Computed values

## ZnSeO₃ in Pbca
HSE06+D3 results
computed direct band gap: 5.89 eV